Computed values

h-boron nitride (space group P6_3/mmc, hexagonal), cobalt at an interstitial site
functional: r2SCAN+rVV10 with HSE06 band edges
remark: a lower state may be missing; such peaks were too low in GaN
PL peak position for radiative hole capture by the 0 charge state: 3.07 eV

4H-silicon carbide, silver-on-carbon substitution, at the 2b Wyckoff position with 4 Si nearest neighbours, average distance 1.88 Å
functional: r2SCAN with HSE06 band edges
remark: a lower state may be missing; such peaks were too low in GaN
PL peak position for radiative hole capture by the +1 charge state: 1.51 eV

cubic Sc2O3 (space group Ia-3), interstitial P
functional: r2SCAN with HSE06 band edges
remark: a lower state may be missing; the guest may have taken a host atom's site; such peaks were too low in GaN
PL peak position for radiative hole capture by the -3 charge state: 3.02 eV

ordered Sc0.125Al0.875N (space group Cm, monoclinic), tungsten-on-scandium substitution, ordered phase of the alloy
functional: r2SCAN with HSE06 band edges
remark: such peaks were too low in GaN
photoluminescence peak energy for radiative recombination of a conduction-band electron with the defect in charge state +2: 2.06 eV

Al7BN8 (space group Cm), Hf on Al's site, an ordered alloy, on the 4b site with 4 N neighbours at a mean 1.90 Å
functional: r2SCAN with HSE06 band edges
remark: a lower state may be missing; such peaks were too low in GaN; this method missed its lab check on levels
PL peak position for radiative hole capture by the 0 charge state: 2.66 eV

tetragonal hafnia, molybdenum at an interstitial site
functional: r2SCAN with HSE06 band edges
remark: a lower state may be missing; an unsure finite-size correction; such peaks were too low in GaN
photoluminescence peak energy for radiative recombination of a conduction-band electron with the defect in charge state +3: 2.53 eV

beta-silicon nitride (space group P6_3/m, hexagonal), barium-on-silicon substitution
functional: r2SCAN with HSE06 band edges + a polaron self-interaction correction
remark: such peaks were too low in GaN
photoluminescence peak energy for radiative recombination of a conduction-band electron with the defect in charge state -1: 2.31 eV

zinc(II) selenide, carbon-on-selenium substitution
functional: r2SCAN with HSE06 band edges
remark: such peaks were too low in GaN
PL peak position for radiative hole capture by the -2 charge state: 1.02 eV

3R-MoS2 (space group R3m), Hf on Mo's site
functional: r2SCAN+rVV10 with HSE06 band edges
remark: such peaks were too low in GaN
PL peak position for radiative hole capture by the -2 charge state: 0.71 eV

Dy2O3 (space group Ia-3), Sb on Dy's site, on the 8a site with 6 O neighbours at a mean 2.28 Å
functional: r2SCAN with HSE06 band edges
remark: such peaks were too low in GaN
PL peak position for radiative hole capture by the 0 charge state: 1.59 eV

B-tantala (space group C2/c, monoclinic), erbium-on-tantalum substitution
functional: r2SCAN with HSE06 band edges + a polaron self-interaction correction
remark: a charge may not be stable; such peaks were too low in GaN
photoluminescence peak energy for radiative recombination of a conduction-band electron with the defect in charge state -1: 2.24 eV

beta-gallium(III) oxide (space group C2/m, monoclinic), tantalum at an interstitial site
functional: r2SCAN with HSE06 band edges
remark: a lower state may be missing; an unsure finite-size correction; such peaks were too low in GaN
PL peak position for radiative hole capture by the +3 charge state: 1.01 eV

alpha-quartz silicon dioxide, germanium-on-silicon substitution
functional: r2SCAN with HSE06 band edges
remark: an unsure finite-size correction; such peaks were too low in GaN
PL peak position for radiative hole capture by the -2 charge state: 3.63 eV

cubic SrTiO3 (space group Pm-3m), interstitial Cu
functional: r2SCAN with HSE06 band edges
remark: a lower state may be missing; such peaks were too low in GaN
photoluminescence peak energy for radiative recombination of a conduction-band electron with the defect in charge state +3: 1.12 eV

monoclinic zirconium dioxide, ruthenium-on-zirconium substitution
functional: r2SCAN with HSE06 band edges
remark: such peaks were too low in GaN
PL peak position for radiative hole capture by the -1 charge state: 2.16 eV

wurtzite BeO (space group P63mc), Ru on Be's site
functional: r2SCAN with HSE06 band edges
remark: such peaks were too low in GaN
photoluminescence peak energy for radiative recombination of a conduction-band electron with the defect in charge state +1: 4.35 eV

cristobalite-like germanium diselenide (space group I-42d, tetragonal), antimony-on-selenium substitution
functional: r2SCAN+rVV10 with HSE06 band edges
remark: such peaks were too low in GaN; this method missed its lab check on levels
PL peak position for radiative hole capture by the -1 charge state: 1.31 eV

ZnInGaO4 (space group R3m), interstitial F
functional: r2SCAN with HSE06 band edges + a polaron self-interaction correction
remark: a lower state may be missing; such peaks were too low in GaN
photoluminescence peak energy for radiative recombination of a conduction-band electron with the defect in charge state 0: 1.01 eV

gallium(III) arsenide, zinc at an interstitial site
functional: r2SCAN with HSE06 band edges
remark: a lower state may be missing; such peaks were too low in GaN
PL peak position for radiative hole capture by the +1 charge state: 0.72 eV

CuAu-ordered Ga0.5Al0.5As, platinum-on-gallium substitution, ordered phase of the alloy
functional: r2SCAN with HSE06 band edges
remark: such peaks were too low in GaN
photoluminescence peak energy for radiative recombination of a conduction-band electron with the defect in charge state 0: 0.84 eV

alpha-tellurium dioxide (space group P4_12_12, tetragonal), hydrogen-on-oxygen substitution
functional: r2SCAN with HSE06 band edges
remark: such peaks were too low in GaN; this method missed its lab check on levels
PL peak position for radiative hole capture by the -1 charge state: 1.64 eV

Al3N4Y (space group Cm, monoclinic), tantalum-on-aluminum substitution, ordered alloy, Wyckoff position 2a, coordinated by 4 N at an average distance of 1.95 Å
functional: r2SCAN with HSE06 band edges
remark: such peaks were too low in GaN
PL peak position for radiative hole capture by the +1 charge state: 2.01 eV

ferroelectric LiTaO3 (space group R3c), Ti on Li's site
functional: r2SCAN with HSE06 band edges
remark: such peaks were too low in GaN; this method missed its lab check on levels
PL peak position for radiative hole capture by the +2 charge state: 2.87 eV

bixbyite In2O3 (space group Ia-3), Ni on In's site, on the 8a site with 6 O neighbours at a mean 2.18 Å
functional: r2SCAN with HSE06 band edges
remark: such peaks were too low in GaN; this method missed its lab check on levels
PL peak position for radiative hole capture by the 0 charge state: 0.98 eV